Computed values

Task: estimate the DFT (r2SCAN) result for FeTaO4 (C2/m).
Answer: minimum pair distance r_min around Fe sites 1.880 Å